Simulation summary

At the r2SCAN+rVV10//rev-vdW-DF2 level, the reaction of a surface-bound acac ligand with one O adatom yielding surface-bound CH3C(O)CHC(CH2)O and OH on the (10-11) face of Ru (acac: acetylacetonate) (remark: not checked against measurements) shows a reaction energy with each species adsorbed separately of -0.03 eV.
According to RPBE//r2SCAN+rVV10, the reaction SiMe2(nBu)(NMe2) → SiMe2(nBu)* + NMe2* (SiMe2(nBu)(NMe2) = butyl(dimethylamino)dimethylsilane) on bare Mo(110) surface (1.12 nm² supercell) (remark: not checked against measurements) has a reaction energy to the adsorbed products relative to the separated reactants (annealed surface) of 0.22 eV.